First-principles data

At the strained cells' levels (r2SCAN, without spin-orbit coupling) level, Mg2Cd3TeS4 in No. 119 shows a conduction-band deformation potential of 3.2 eV.

According to r2SCAN+rVV10, Na4PbBi3 in No. 51 has a ρ of 6.92 g/cm³, a formation energy with respect to competing phases of 26 meV atom⁻¹, a cohesive energy of 2.25 eV per atom and a total DOS at the Fermi energy of 0.33 per eV per atom.